polar orthorhombic (Pca21) HfO2 with N on 1.56% of the anion sites and H on 1.56% of the anion sites, stress-free, Hf32O62NH cell, uniform polarization reversal with the polar and spacer layers swapping roles by LDA (remark: the same calculation in r2SCAN+rVV10 missed its lab check; another path to the same state is lower; real films switch at far lower fields) -> intrinsic Ec from the steepest slope of the path (forward) 22.5 MV/cm, intrinsic switching field from the maximum slope of the energy path, backward 19.7 MV/cm